Compound	Symmetry	Case	Method	Surface energy per unit area [J/m^2]
HfIrSn	F-43m	(331) surface	r2SCAN	1.71
SnIn₂BeAs₂P₂	Fmm2	(131) surface plane	r2SCAN	0.77